DFT results

Calculations on nitrate of potash phase IV (010) (space group Pnma) (5.3 Å thick film) with HSE06 hybrid DFT yield a theoretical smallest direct gap of 5.518 eV.

Calculations on the (10-10) surface of wurtzite CdSe (space group P63mc) (3.8 Å film) with DFT (PBE) yield a theoretical smallest direct gap of 1.698 eV. As measured, bulk CdSe (P63mc) has a band gap of 1.74 eV (300 K).

With HSE06@PBE, we obtain for the (10-10) surface of wurtzite AlP (space group P63mc) (6.6 Å film) a theoretical smallest direct gap of 2.974 eV. As measured, bulk AlP (zincblende, F-43m) has a smallest direct gap of 3.62 eV (298 K).

With HSE06 hybrid DFT, we obtain for an atomically thin sheet of SiGe3H (Cl substituted for the outermost H atoms) a theoretical smallest direct gap of 0.966 eV.

Calculations on the (001) surface of rutile GeO2 (space group P42/mnm) (11.6 Å film) with HSE06@PBE yield a theoretical smallest direct gap of 2.428 eV. Experiment gives bulk GeO2 (rutile, P42/mnm) a band gap of 4.68 eV.

With HSE06@PBE, we obtain for the (010) surface of orthorhombic CsPbBr3 (space group Pnma) (4.5 Å film) a theoretical smallest direct gap of 4.710 eV.

Calculations on a sheet of ZrSSe (space group C2/m) (2 layers) with DFT-LDA yield a theoretical smallest direct gap of 0.676 eV.

Calculations on Sc2Te3 (space group R-3m) with HSE06 hybrid DFT yield a theoretical smallest direct gap of 1.784 eV.

Calculations on hexagonal ordered Si0.5Ge0.5 (0001) (space group P-6m2) (6.5 Å slab, dangling bonds saturated with H) with HSE06@PBE yield a theoretical smallest direct gap of 1.916 eV.

With r2SCAN0, we obtain for rhombohedral AgCoO2 (silver cobaltite) (space group R-3m) a theoretical smallest direct gap of 4.857 eV.

With HSE06 hybrid DFT, we obtain for rock-salt lead monosulfide (110) (12.7 Å thick film) a theoretical smallest direct gap of 1.790 eV. When bulk PbS (rocksalt, Fm-3m) is measured, the smallest direct gap is 0.41 eV (300 K).

Calculations on CdBiS2Cl (space group Pnma) with HSE06@PBE yield a theoretical smallest direct gap of 2.893 eV.